With WC, we obtain for BaTeSe₂ in P4mm, tetragonal ((001) in-plane biaxial strain of -2%) (remark: doubtful: the k-points may have missed a band edge, or a crossing of bands) a density of states within about 0.2 eV of the Fermi level of 0.010 states/eV per atom.

Calculations on Sc₃InN₂As₂ in P3m1, trigonal with r2SCAN+SOC yield a density of states within about 0.2 eV of the Fermi level of 0.389 states/eV per atom.

With TM, we obtain for Li₃Te in Pm-3m, cubic a density of states within about 0.2 eV of the Fermi level of 0.155 states/eV per atom.

With optB86b-vdW, we obtain for TiTa2Nb3 in P4/mmm (-3% uniaxial strain along [110]) a density of states within about 0.2 eV of the Fermi level of 1.673 states/eV per atom.

With DFT-LDA, we obtain for Cu2AgAlS4 in I-42m a density of states within about 0.2 eV of the Fermi level of 0.687 states/eV per atom.

With optB88-vdW, we obtain for PtCaN in P4₂/mmc, tetragonal a density of states within about 0.2 eV of the Fermi level of 0.313 states/eV per atom.

Calculations on L12 AgPt₃ (+2% [110] uniaxial strain) with DFT (PBEsol) yield a density of states within about 0.2 eV of the Fermi level of 0.917 states/eV per atom, a mean Fermi velocity of 4.229 10⁵ m/s, an energy relative to the unstrained cell of 3.221 meV/atom and a uniaxial stress, positive in tension of 3.195 GPa.

With DFT (PBEsol), we obtain for ZnCdMn₂O₄ in I-42m, tetragonal (in the Mg₂CdZnO₄ lattice) a density of states within about 0.2 eV of the Fermi level of 0.210 states/eV per atom, a spin polarisation near the Fermi level of 84.94 % and a largest spin moment on one atom of 3.964 μB.

Calculations on GaZn₂Sc₃ in P-3m1, trigonal ((0001) in-plane biaxial strain of -0.8%) with HSE06 hybrid DFT yield a density of states within about 0.2 eV of the Fermi level of 0.496 states/eV per atom, an energy relative to the unstrained cell of 1.471 meV/atom and a mean in-plane stress, positive in tension of -1.740 GPa.

With AM05, we obtain for AlHf₂C MAX phase a density of states within about 0.2 eV of the Fermi level of 0.298 states/eV per atom.

With DFT (PBEsol), we obtain for B₄N₂PAs in P3m1, trigonal (under +1.5% shear between [11-20] and [0001]) a density of states within about 0.2 eV of the Fermi level of 0.086 states/eV per atom, an energy relative to the unstrained cell of 0.928 meV/atom and a shear stress of 2.171 GPa.

With r2SCAN meta-GGA, we obtain for V₃N₂ in R-3c, rhombohedral (in the Nb₃N₂ lattice) a density of states within about 0.2 eV of the Fermi level of 0.863 states/eV per atom.

Calculations on Zr2TaC2N in I4/mmm with HSE06 hybrid DFT yield a density of states within about 0.2 eV of the Fermi level of 0.215 states/eV per atom.

Calculations on GaAuSrBa in R3m, rhombohedral (in the BaSrIrGa lattice) with r2SCAN meta-GGA yield a density of states within about 0.2 eV of the Fermi level of 0.836 states/eV per atom, a mean Fermi velocity of 2.983 10⁵ m/s, a Drude plasma energy (mean over directions) of 2.668 eV, a Drude plasma energy (in the basal plane) of 3.156 eV, a resistivity times mean free path, ρλ (mean over directions) of 29.51 10⁻¹⁶ Ω m² and a resistivity times mean free path, ρλ (in the basal plane) of 22.63 10⁻¹⁶ Ω m².

Calculations on B1 TaC (under +2.25% shear between [001] and [110]) with r2SCAN-L yield a density of states within about 0.2 eV of the Fermi level of 0.320 states/eV per atom, a mean Fermi velocity of 9.306 10⁵ m/s, an energy relative to the unstrained cell of 3.294 meV/atom and a shear stress of 4.250 GPa.

With optB88-vdW, we obtain for Fe2Co3Ge in P-3m1 a density of states within about 0.2 eV of the Fermi level of 0.993 states/eV per atom, a spin polarisation near the Fermi level of -64.02 % and a largest spin moment on one atom of 2.745 μB.

Calculations on AlMgBa in I4/mmm, tetragonal (-2% [110] uniaxial strain) with r2SCAN+SOC yield a density of states within about 0.2 eV of the Fermi level of 0.626 states/eV per atom, an energy relative to the unstrained cell of 1.851 meV/atom and a uniaxial stress, positive in tension of -0.961 GPa.

With r2SCAN+rVV10, we obtain for La2Ag3NiAl2 in P3m1 (on the lattice of La2Pd3NiAl2) a density of states within about 0.2 eV of the Fermi level of 0.750 states/eV per atom.

With rev-vdW-DF2, we obtain for MoVSSe₃ in P3m1, trigonal (in the TaMoSSe₃ lattice) a density of states within about 0.2 eV of the Fermi level of 0.223 states/eV per atom, a spin polarisation near the Fermi level of -47.98 % and a largest spin moment on one atom of 0.902 μB.

Calculations on Au₄SnSiBi₄ in Pm, monoclinic (+1.5% biaxial strain in (001), no Poisson relaxation) with HSE06 hybrid DFT yield a density of states within about 0.2 eV of the Fermi level of 0.303 states/eV per atom, an energy relative to the unstrained cell of 4.418 meV/atom and a mean in-plane stress, positive in tension of 1.638 GPa.

Calculations on Zr5In3 in Cmmm (on the lattice of Ti5In3) with rSCAN yield a density of states within about 0.2 eV of the Fermi level of 0.679 states/eV per atom.

Calculations on Sr2EuAl in P4mm with DFT (PBEsol) yield a density of states within about 0.2 eV of the Fermi level of 1.169 states/eV per atom, a mean Fermi velocity of 1.971 10⁵ m/s, a spin polarisation near the Fermi level of 38.00 %, a shear modulus (Hill average) of 13.83 GPa, a Young's modulus (Hill average) of 33.30 GPa and an elastic constant C11 of 37.36 GPa.

Calculations on VS₂ in P6₃mc, hexagonal with rVV10 yield a density of states within about 0.2 eV of the Fermi level of 0.577 states/eV per atom, a spin polarisation near the Fermi level of 3.49 % and a largest spin moment on one atom of 0.527 μB.

Calculations on Nb4AlSiN2 in P-6m2 with HSE06 hybrid DFT yield a density of states within about 0.2 eV of the Fermi level of 0.313 states/eV per atom.

Calculations on VB₂ in R-3m, rhombohedral (uniaxial [0001] strain of +1.6%, laterally clamped) with WC yield a density of states within about 0.2 eV of the Fermi level of 0.208 states/eV per atom.

With r2SCAN meta-GGA, we obtain for CuCaSi₃ in I4mm, tetragonal a density of states within about 0.2 eV of the Fermi level of 0.187 states/eV per atom, a Drude plasma energy (mean over directions) of 5.760 eV, a Drude plasma energy (in the basal plane) of 6.792 eV, a Drude plasma energy (along c) of 2.694 eV, a resistivity times mean free path, ρλ (mean over directions) of 17.41 10⁻¹⁶ Ω m² and a resistivity times mean free path, ρλ (in the basal plane) of 13.02 10⁻¹⁶ Ω m².

Calculations on Cd3Sb2 in P-3m1 with SCAN yield a density of states within about 0.2 eV of the Fermi level of 0.307 states/eV per atom.

With r2SCAN meta-GGA, we obtain for Ag₂Cu₂Co in P3m1, trigonal (at 16 gigapascals) a density of states within about 0.2 eV of the Fermi level of 0.349 states/eV per atom, a spin polarisation near the Fermi level of -20.92 % and a largest spin moment on one atom of 1.898 μB.

Calculations on FeMn3B2 in Fmm2 (+1% biaxial strain in the (001) plane) with DFT-LDA yield a density of states within about 0.2 eV of the Fermi level of 1.046 states/eV per atom, an energy relative to the unstrained cell of 1.957 meV/atom and a mean in-plane stress, positive in tension of 3.664 GPa.

Calculations on Sn₄CuNi in P4/mmm, tetragonal with rSCAN yield a density of states within about 0.2 eV of the Fermi level of 0.340 states/eV per atom.

Calculations on RhRuBa₂Ge₂ in P-4m2, tetragonal (+1% [100] uniaxial strain) with HSE06 hybrid DFT yield a density of states within about 0.2 eV of the Fermi level of 0.706 states/eV per atom, an energy relative to the unstrained cell of 0.938 meV/atom and a uniaxial stress, positive in tension of 1.060 GPa.

Calculations on Pd₃Co in P4/mmm, tetragonal with SOGGA yield a density of states within about 0.2 eV of the Fermi level of 1.022 states/eV per atom, a spin polarisation near the Fermi level of -52.30 % and a largest spin moment on one atom of 2.021 μB. Experiment gives Pd3Co (phase not stated) an ordered moment of 2 μB (for Co, neutron diffraction).